DFT results

Crystal; Symmetry; System; Method; Remark; Result
Pt₄S₅Te₃; Pm, #6; 2D slab, 1 ML; r²SCAN+D3(BJ); doubtful; CBM depth below vacuum 4.33 eV
Fr₂HgF₆; Fm3̄m, #225; neutral Hg interstitial, 36-atom supercell, referenced to the pure elements; PET-MAD-S 1.6 (machine-learned potential); -; energy of formation -4.94 eV
YbNi₂P₂; I4/mmm, #139; (100) face, slab thickness = 11.5 Å; MS-PBEl; doubtful; density of states within about 0.2 eV of the Fermi energy 0.468 states/eV per atom
Sc₆As₂SeS; Pm, #6; -; HISS; doubtful: it includes the strain energy of another functional's geometry; Sc₃AsSe–Sc₃AsS mixing energy (P21/m endmembers as reference) 4.496 meV/atom
Sr₂ScBiO₆; R3̄, #148; (112̄0) face, slab thickness = 8.7 Å; vdW-DF; -; CBM depth below vacuum 4.44 eV
FeCo5Ga2; I4/mmm; neutral Fe-on-Ga antisite, 32-atom cell; DFT (PBEsol); -; "density of states within about 0.4 eV of the Fermi energy 0.876 states/eV per atom; spin polarisation near the Fermi level -53.53 %; total spin magnetic moment of the cell 40.38 Bohr magnetons; largest atomic spin magnetic moment 2.737 Bohr magnetons"
MoIr3; P63/mmc; Ta substituting for Mo, 1 in 6; PBEsol+DMFT; -; "long-time d-shell moment in the paramagnet (maximum over sites) 0.067 Bohr magnetons; instantaneous d-shell moment (maximum over sites) 1.754 Bohr magnetons"
MgPd₃In₃; R3̄m, #166; neutral Mg on the In site, 28-atom host supercell; r2SCAN meta-GGA; -; "mean radial shift ⟨Δr⟩ of the defect's first neighbours (negative if inward) -0.005 Å; max. displacement of host atoms 0.059 Å"
Zr₃TaS₈; R3̄m, #166; neutral interstitial C atom, 24-atom host supercell; optB88-vdW; -; density of states within about 0.4 eV of the Fermi energy 0.280 states/eV per atom
InVO₄-V; -; Sb-on-In substitution, site fraction 1/4; DFT (PBEsol); -; energy of substitution 0.94 eV
Pd₈NiPt₃; P1, #1; -; DFT (PBEsol); -; magnetic moment 0.30 μ_B/atom
BaSr₂CaMg₄Co₄Ga₈; I4/mmm, #139; -; r2SCAN meta-GGA; -; E_form -0.24 eV per atom